formula & system & theory & remark & result \\
\hline
amorphous InGaZnO₄ (a-InGaZnO₄) & In atom (neighbours O at 2.09, 2.12, 2.14 and 2.20 Å; nearest metal Zn at 3.14 Å; 1.98 Å from the defect) at an O vacancy holding one H (charge 0; as H on metal; the missing O was bonded to 2 In and 1 Zn; nearest metals In at 2.0 Å, In at 2.0 Å, Zn at 2.2 Å, Ga at 2.9 Å and Ga at 3.0 Å) & r2SCAN & not checked against measurements; a learned potential made the glass; it may ionize in a larger cell; this method's Ga and In couplings were 30 to 70% too small in two measured radicals; the isotropic part lacks core polarization; this form is never the stable one in HSE06 & a_iso(¹¹⁵In) 1386 MHz; weakest principal hyperfine coupling to the indium-115 nucleus 1344 MHz; ¹¹⁵In A-tensor principal value (middle by absolute value) 1351 MHz; largest-magnitude eigenvalue of the In-115 hyperfine matrix 1462 MHz \\
amorphous In-Ga-O with In:Ga = 1:2 & In atom (neighbours O at 2.05, 2.11, 2.13, 2.25 and 2.26 Å; nearest metal Ga at 3.01 Å; 5.11 Å from the defect) at an O vacancy with one H 3.7 Å away (charge 0; as H on metal; the missing O was bonded to 3 Ga; the metals nearest to the vacant site are Ga at 1.8 Å, Ga at 1.9 Å, In at 2.7 Å, Ga at 2.9 Å and Ga at 3.8 Å) & r2SCAN & not checked against measurements; a learned potential made the glass; this method's Ga and In couplings were 30 to 70% too small in two measured radicals; the isotropic part lacks core polarization; this form is never the stable one in HSE06 & a_iso(¹¹⁵In) 81.0 MHz; weakest principal hyperfine coupling to the indium-115 nucleus 79.6 MHz; ¹¹⁵In A-tensor principal value (middle by absolute value) 79.9 MHz; largest-magnitude eigenvalue of the In-115 hyperfine matrix 83.5 MHz \\
amorphous In₂O₃ (a-In₂O₃) & In atom (neighbours O at 2.11, 2.14, 2.14, 2.19 and 2.35 Å; nearest metal In at 3.09 Å; 2.5 Å from the defect) at an O vacancy holding one H (charge 0; as H on metal; the missing O was bonded to 4 In; nearest metals In at 2.4 Å, In at 2.5 Å, In at 2.5 Å, In at 2.5 Å and In at 2.6 Å) & HSE06 on r²SCAN geometries & not checked against measurements; a learned potential made the glass; it may ionize in a larger cell; this method's Ga and In couplings were 30 to 70% too small in two measured radicals; the isotropic part lacks core polarization; this form is never the stable one in HSE06 & a_iso(¹¹⁵In) 508 MHz; weakest principal hyperfine coupling to the indium-115 nucleus 477 MHz; ¹¹⁵In A-tensor principal value (middle by absolute value) 478 MHz; largest-magnitude eigenvalue of the In-115 hyperfine matrix 569 MHz \\
amorphous oxide with a metal composition of In:Ga:Zn = 2:1:1 & metal with the most spin at an O vacancy holding one H (charge 0; with one electron trapped on metals) & LAK on r²SCAN geometries & not checked against measurements; a learned potential made the glass; the isotropic part lacks core polarization; such forms are almost never the stable ones; most sites may ionize in a larger cell & mean ¹¹⁵In Fermi-contact coupling over 7 sites that are In 3606 MHz; isotropic ¹¹⁵In HFCC (minimum over 7 sites with In as that atom) 1677 MHz; ¹¹⁵In contact hyperfine constant (max over sites where that atom is In, N = 7) 7671 MHz; scatter (1σ) of the isotropic ¹¹⁵In hyperfine coupling over 7 sites where that is In 2266 MHz \\
amorphous oxide with a metal composition of In:Ga:Zn = 2:1:3 & In atom (neighbours O at 2.09, 2.12, 2.18, 2.19 and 2.31 Å; H at 2.06 Å; nearest metal Zn at 3.12 Å; 2.06 Å from the defect) at an O vacancy holding one H (charge 0; as H on metal; the missing O was bonded to 1 In and 2 Zn; nearest metals Zn at 1.9 Å, In at 2.2 Å, Zn at 2.2 Å, In at 2.8 Å and Zn at 3.1 Å) & r2SCAN & not checked against measurements; a learned potential made the glass; it may ionize in a larger cell; this method's Ga and In couplings were 30 to 70% too small in two measured radicals; the isotropic part lacks core polarization; this form is never the stable one in HSE06 & a_iso(¹¹⁵In) 65.9 MHz; weakest principal hyperfine coupling to the indium-115 nucleus 58.8 MHz; ¹¹⁵In A-tensor principal value (middle by absolute value) 59.9 MHz; largest-magnitude eigenvalue of the In-115 hyperfine matrix 78.9 MHz \\